DFT results

According to PBE+D3, a Ge dopant on a Ga site in monoclinic As2 Ga2 In1 Sb1 [No. 8] ((001) biaxial strain ε<sub>∥</sub> = -1% (ordered-cell indexing), 1 of 10 sublattice sites) (remark: doubtful: it includes the strain energy of another functional's geometry) has a substitutional energy of 0.9 eV.

At the DFT-r2SCAN level, an As dopant on a Se site in antifluorite Li<sub>2</sub>Se (1 of 16 replaced) shows a substitutional energy of 3.3 eV.

According to DFT-r2SCAN, an I dopant on a Se site in tetragonal Se1 Y1 [No. 139] (1-in-16 doping, with -2.4% equibiaxial strain parallel to (001)) (remark: doubtful: it includes the strain energy of another functional's geometry) has a substitutional energy of 3.3 eV.

At the optB88-vdW level, a N dopant on a S site in hexagonal Mo1 S2 Se2 Ti1 [No. 187] (1 of 8 replaced) (remark: doubtful: it includes the strain energy of another functional's geometry) shows a substitutional energy of 1.1 eV.

According to optB88-vdW, S substituting for Te (next to 3 Pd) in PdPtTe2 [R3m] (1 in 14) (remark: doubtful: it includes the strain energy of another functional's geometry) has a substitutional energy of -0.1 eV.

According to optB88-vdW, a Ru dopant on an Ir site in rhombohedral Au1 Ir1 Sn2 Zr2 [No. 160] (1 of 4 replaced) (remark: doubtful: it includes the strain energy of another functional's geometry) has a substitutional energy of 1.3 eV.

At the DFT-PBE level, a Li dopant on a Mg site in dolomite-type Mg<sub>0.5</sub>Cd<sub>0.5</sub>CO<sub>3</sub> [No. 148] (1 of 4 replaced) shows a substitutional energy of 3.3 eV.

At the PET-OMat-S (machine-learned potential) level, a Br dopant on a S site (next to 3 W) in trigonal S2 Se2 Ta1 W1 [No. 156] (1 of 8 replaced) (remark: doubtful: it includes the strain energy of another functional's geometry) shows a substitutional energy of 1.3 eV.

At the PBE+D3(BJ) level, an I dopant on a Te site in tetradymite-type Sb<sub>2</sub>SeTe<sub>2</sub> (1 of 14 replaced) (remark: doubtful) shows a substitutional energy of 0.0 eV.

According to DFT-r2SCAN, a Sb dopant on an As site in triclinic ordered Rb<sub>0.5</sub>K<sub>0.5</sub>AsF<sub>6</sub> [No. 2] (1 of 4 replaced) (remark: doubtful: it includes the strain energy of another functional's geometry) has a substitutional energy of -1.0 eV.

At the PET-MAD-S 1.6 (machine-learned potential) level, a Bi dopant on a Ti site in rock-salt TiC (1 of 16 replaced) shows a substitutional energy of 8.3 eV.

According to MACE-MPA-0 (machine-learned potential), a S dopant on an I site (site 1 of 2) in triclinic I3 P3 Sc8 [No. 2] (1 of 6 replaced) has a substitutional energy of -3.0 eV.

According to DFT (LDA), a Ti dopant on a Hf site (3-fold site) in rhombohedral C5 Hf8 [No. 166] (1 of 16 replaced) (remark: doubtful: it includes the strain energy of another functional's geometry) has a substitutional energy of 0.2 eV.

According to rev-vdW-DF2, Nb substituting for W in WMoO6 [P4mm] (1 in 4) (remark: doubtful: it includes the strain energy of another functional's geometry) has a substitutional energy of 0.3 eV.

According to MACE-MPA-0+D3(BJ) (machine-learned potential), an As dopant on a S site (site 1 of 3) in rhombohedral S1 Zn1 [No. 160] (1 of 12 replaced) has a substitutional energy of 2.3 eV.

According to PBE+D3, an As dopant on a Se site (site 2 of 4) in triclinic K1 Rb1 Se3 [No. 1] (1 of 18 replaced) (remark: doubtful: it includes the strain energy of another functional's geometry) has a substitutional energy of 1.6 eV.

According to DFT-PBE, Ga substituting for Al in Co2AlSi2 [P-3m1] (1 in 6) has a substitutional energy of 0.6 eV.

According to PET-MAD-S 1.6 (machine-learned potential), a Ge dopant on a Ga site in tetragonal Ga2 Mg1 O4 [No. 141] (1 of 8 replaced) has a substitutional energy of 1.6 eV.

According to DFT-PBEsol, an As dopant on a Ge site in trigonal Ge2 Ta1 [No. 153] (1 of 18 replaced) has a substitutional energy of 0.1 eV.

At the DFT-PBEsol level, a Hg dopant on a Ga site in rhombohedral ordered In<sub>0.5</sub>Ga<sub>0.5</sub>Te [No. 166] (1 of 7 replaced) shows a substitutional energy of 0.1 eV.

According to DFT-r2SCAN, an Al dopant on a Cd site in rhombohedral ordered Cd<sub>0.5</sub>Hg<sub>0.5</sub>S<sub>0.5</sub>Te<sub>0.5</sub> [No. 160] (1 of 7 replaced) (remark: doubtful) has a substitutional energy of -0.5 eV.

According to MACE-MPA-0 (machine-learned potential), an In dopant on a Zn site in rhombohedral ordered Mg<sub>0.5</sub>Zn<sub>0.5</sub>O [No. 166] (biaxial ε<sub>∥</sub> = +1% in (0001) ({111} in cubic indices), 1/7 substitution) has a substitutional energy of 1.1 eV.

According to DFT (LDA), a Cl dopant on a Te site in cubic Pd1 Te2 [No. 205] (1 of 16 replaced) (remark: doubtful: it includes the strain energy of another functional's geometry) has a substitutional energy of 0.0 eV.

At the DFT-r2SCAN level, a Bi dopant on a Sn site in orthorhombic ordered Sn<sub>0.5</sub>Si<sub>0.5</sub>O<sub>2</sub> [No. 65] (in-plane biaxial strain of +2%, (001)-oriented ({001} in the tetragonal setting), 1 of 4 sites doped) (remark: doubtful: it includes the strain energy of another functional's geometry) shows a substitutional energy of 3.9 eV.